Simulation summary

crystal, space group, system, method, remark, work function Φ [eV]
Ni₂Pt, I4₁/amd, "(001) slab, 16.5 Å film", DFT (PBEsol), -, 5.41
CrTi₂, I4/mmm, "(101) slab, 11.6 Å film", DFT-LDA, -, 3.44
AuSb, Fm3̄m, "(110) slab, 10.0 Å film", r2SCAN+SOC, -, 4.76
PtCoLa₂Ge₄, Amm2, "(010) slab, 8.6 Å film", r2SCAN meta-GGA, -, 3.70
Zr3Mn2Au, P4/mmm, "(110) surface, 6.7 Å film", HSE06 hybrid DFT, doubtful, 3.95
CuAu, I4₁/amd, "(101) slab, 10.3 Å film", rev-vdW-DF2, -, 5.04
Cu₂Ag₇, R3̄, "(0001) slab, 13.6 Å film", r2SCAN meta-GGA, -, 4.45
PdRhLaSi₂, I4̄m2, "(100) slab, 4.1 Å film", r2SCAN meta-GGA, -, 3.85
ZrHf₂C₃, I4/mmm, "(110) slab, 9.3 Å film", rMS-RPBEl, -, 3.71
PbBaI, -, nanosheet, SOGGA, doubtful, 4.48
Zn₄Ag, I4/m, "(110) slab, 8.7 Å film", SCAN+rVV10, -, 4.34
VGaO2, R-3m, "(11-20) surface, 6.9 Å film", r2SCAN+rVV10, -, 3.94
GaBa₂Se, Cmcm, "(100) slab, 9.4 Å film", SG4, -, 2.01
Hf₂Te, -, "(100)-oriented film, about 8 Å thick", HISS, doubtful: this k-mesh is coarse for a metal, 4.02
Al₂NbHf₃C₂, P3m1, "(112̄0) slab, 8.0 Å film", r2SCAN+SOC, -, 3.20
chromium diarsenide, C2/m, "(100) slab, 7.6 Å film", r2SCAN meta-GGA, doubtful, 4.68
GaTi₂N, R3m, "(112̄0) slab, 5.9 Å film", BEEF-vdW, -, 3.52
Al₃CuRu₂, Cmmm, "(010) slab, 12.5 Å film", BEEF-vdW, -, 4.92
PtLaGeSi, P2₁/m, "(110) slab, 9.0 Å film", vdW-DF3-opt2, -, 3.81
NpAsS, P4/nmm, "(100) slab, 9.5 Å film", DFT (PBEsol), -, 3.85
NbZrHfS₆, P312, "nanosheet, 4 layers", vdW-DF-cx, -, 5.53
B19 IrW, -, "(110) slab, 5.9 Å film", r2SCAN meta-GGA, -, 4.65
Cu₂Ti, P6/mmm, "(101̄0) slab, 3.6 Å film", r2SCAN meta-GGA, -, 4.82
AlPdSrBa, R3m, "(112̄0) slab, 4.4 Å film", DFT (PBEsol), -, 2.72
Ni₂Co₃Fe₂, -, "(100)-oriented film, about 8 Å thick (on the ordered crystal's own axes), with Ru for the outermost Fe", HSE06 hybrid DFT, -, 4.06
RuRh2Pt, I-4m2, "(100) surface, 5.7 Å film", DFT (PBEsol), -, 5.17
SrRhZnIn, R3m, "(11-20) surface, 8.8 Å film", r2SCAN meta-GGA, -, 3.44
Ti₃Zr₂C₅, Immm, "(010) slab, 8.9 Å film", DFT-LDA, -, 4.49
Ni₂TiHf, P2₁/m, "(100) slab, 9.5 Å film", HSE06 hybrid DFT, -, 4.06
Ag₂AsSe₃, Imm2, "(010) slab, 18.0 Å film", r2SCAN meta-GGA, doubtful, 5.40
Co₂Si₃, P3̄m1, "(0001) slab, 9.3 Å film", DFT (PBEsol), "doubtful: a missing or small moment may come from starting with too little spin, or none", 4.68
In₄CuPt₂, R3̄m, "(101̄1) slab, 11.0 Å film", DFT (PBEsol), -, 4.05